Simulation summary

When gaseous CoCp(CO) (name: carbonyl(cyclopentadienyl)cobalt) is calculated with G0W0@ωB97X-D3(BJ)//ωB97X-D3(BJ) (remark: not checked against measurements), the electron binding energy of occupied level 7, numbered downward from the highest with degenerate levels taken together is 9.0 eV, the electron binding energy of occupied level 8, numbered downward from the highest with degenerate levels taken together is 9.2 eV, the electron binding energy of occupied level 9, numbered downward from the highest with degenerate levels taken together is 9.6 eV, the electron binding energy of occupied level 10, numbered downward from the highest with degenerate levels taken together is 10.3 eV, the electron binding energy of occupied level 11, numbered downward from the highest with degenerate levels taken together is 10.7 eV and the electron binding energy of occupied level 12, numbered downward from the highest with degenerate levels taken together is 13.0 eV.